| Compound | Symmetry | Case | Theory | Result |
|---|---|---|---|---|
| monoclinic Au6Ag5Sn | #12 | - | r2SCAN+SOC | density of states within about 0.4 eV of the Fermi level 0.281 states/eV per atom |
| tetragonal Hf2AlGe4 | #115 | substitutional tungsten impurity at the hafnium site (W_Hf), 1 in every 8 substituted | optB88-vdW | density of states within about 0.4 eV of the Fermi level 0.288 states/eV per atom |
| trigonal Sc3NiGa3Si2 | #157 | neutral gallium-on-silicon antisite defect (Ga_Si), supercell of 27 atoms | r²SCAN | density of states within about 0.4 eV of the Fermi level 0.405 states/eV per atom |
| monoclinic CrRhPtPd | #6 | neutral palladium vacancy (V_Pd), supercell of 32 atoms | HSE | density of states within about 0.4 eV of the Fermi level 0.545 states/eV per atom; spin polarisation near the Fermi level 1.97 %; net spin moment of the cell 0.111 μB; largest spin moment on one atom 3.254 μB |
| orthorhombic Sr2NiZn3Ga4 | #21 | substitutional mercury impurity at the gallium site (Hg_Ga) (site 1 of 3), 1 in every 12 substituted | GGA-PBEsol | density of states within about 0.4 eV of the Fermi level 0.480 states/eV per atom |
| hexagonal Sc3Hf3MnBi2 | #189 | - | mBEEF | density of states within about 0.4 eV of the Fermi level 0.783 states/eV per atom; spin polarisation near the Fermi level 25.09 %; largest spin moment on one atom 2.361 μB |
| monoclinic BaSr2Mg | #12 | substitutional cadmium impurity at the magnesium site (Cd_Mg), 1 in every 8 substituted | GGA-PBEsol | density of states within about 0.4 eV of the Fermi level 1.160 states/eV per atom |
| hexagonal Sc6RuBi2 | #189 | neutral scandium vacancy (V_Sc) (12-fold site), supercell of 27 atoms | GGA-PBEsol | density of states within about 0.4 eV of the Fermi level 0.976 states/eV per atom |